Simulation summary

When Ge5Si (space group P21) is calculated with r2SCAN+rVV10, the theoretical band gap is 0.9 eV.

When a neutral palladium-site vacancy (site 1 of 2) in Mg-Pt-Pd compound MgPtPd4 (space group Cmmm, #65) (36-atom cell) is calculated with HSE06 hybrid DFT, the density of states within about 0.4 eV of the Fermi level is 0.643 states/eV per atom.

We ran HSE06 hybrid DFT on Ir8 S9 Te3 (space group P1, #1) and found that its theoretical band gap is 1.1 eV.

When a neutral cadmium-site vacancy in radium cadmium phosphide (RaCd2P2) (space group I4/mmm, #139) (25-atom cell) is calculated with r2SCAN meta-GGA, the mean outward shift of the defect site's first shell of neighbours is -0.093 Å and the largest shift of a host atom is 0.287 Å.

We ran r2SCAN meta-GGA on HfZr5GaBi2 (space group Amm2) and found that its volume is 23 Å³ per atom.

We ran r2SCAN meta-GGA on hcp Al (space group P63/mmc, #194) and found that its lattice constant a is 2.820 Å and its lattice constant c is 4.637 Å.

When a neutral gadolinium-site vacancy (8-fold site) in gadolinium bismuth oxide (Gd3BiO7) (space group Cmcm, #63) (44-atom cell, from the pure elements) is calculated with DFT (PBEsol), the defect formation energy is 12.5 eV.

We ran WC on a (10-10)-oriented film of molybdenum gallium carbide (Mo2GaC) (about 8 Å thick, with Sn for the outermost Ga) and found that its density of states within about 0.2 eV of the Fermi level is 0.677 states/eV per atom.

When the (100) surface plane of aluminum zirconium tantalum oxide (AlZrTaO6) (space group P42nm, #102) (9.3 Å film) is calculated with MACE-MPA-0 (machine-learned potential), the surface energy is 1.0 J/m².

When sulfur at the selenium position in As3 Sc4 Se1 (space group Cmmm, #65) (1 in 4) is calculated with r2SCAN meta-GGA, the density of states within about 0.4 eV of the Fermi level is 0.260 states/eV per atom.

We ran DFT-LDA on a neutral niobium-site vacancy in niobium molybdenum nitride (NbMoN) (space group P4/nmm, #129) (24-atom cell) and found that its density of states within about 0.4 eV of the Fermi level is 0.417 states/eV per atom.

We ran HSE06 hybrid DFT on a neutral yttrium-on-copper antisite in Y-Sc-Cu compound YScCu (space group I4mm, #107) (27-atom cell, from the pure elements) (remark: doubtful: it includes the strain energy of another functional's geometry) and found that its defect formation energy is 2.1 eV.